Calculations on F on O's site next to Ti on Hf's site in monoclinic HfO2 [P21/c] (on the O site with 3 Hf neighbours at a mean 2.08 Å, net spin 1 μB at charge 0 and 2 μB at charge -1) with HISS (remark: such values missed their lab check) yield a vertical emission energy for radiative electron capture at charge state 0 of 0.06 eV and a vertical electron photoionization energy of the defect in charge state -1 of 2.21 eV.
With HSE06 hybrid DFT, we obtain for a Si vacancy complexed with an interstitial F atom (V_Si–F_i) in 4H-SiC (h configuration on the Si sublattice, M(q = 0) = 1 μ_B, M(q = -1) = 2 μ_B) (remark: the spin is unsure; may be a broken-symmetry spin state; such energies were too low in their lab check) a vertical emission energy for radiative electron capture at charge state 0 of 1.01 eV, a vertical electron photoionization energy of the defect in charge state -1 of 1.61 eV, a photon energy of vertical emission on hole capture at charge -1, if radiative of 1.53 eV and a vertical photoionization energy for hole emission from charge state 0 of 2.13 eV.
With DD-r2SCAN, we obtain for Mg on Hf's site next to a vacancy of O in HfZrO4 [Pc] (on the O site with 2 Hf + 1 Zr neighbours at a mean 2.11 Å, net spin 1 μB at charge +1 and 0 μB at charge 0) (remark: one charge is never the lowest (negative U); such values missed their lab check) a vertical emission energy for radiative electron capture at charge state +1 of 3.72 eV.
Calculations on Bi on Al's site in α-Al2O3 [R-3c] (net spin 1 μB at charge +1 and 0 μB at charge 0) with DD-r2SCAN (remark: such values missed their lab check) yield a vertical emission energy for radiative electron capture at charge state +1 of 5.00 eV, a vertical electron photoionization energy of the defect in charge state 0 of 7.57 eV, a photon energy of vertical emission on hole capture at charge 0, if radiative of 2.57 eV and a vertical photoionization energy for hole emission from charge state +1 of 5.15 eV.